Simulation summary

Q: What does r2SCAN meta-GGA give for La<sub>2</sub>PdAs in #63?
A: The atomic volume is 28.1 Å^3/atom.

Q: What does HSE06 hybrid DFT give for the (001) face of Au<sub>3</sub>CuIn in #14 (16.6 Å thick film) (remark: doubtful)?
A: The density of electronic states g(E) within roughly 0.2 eV on either side of the Fermi level is 0.226 states/eV per atom.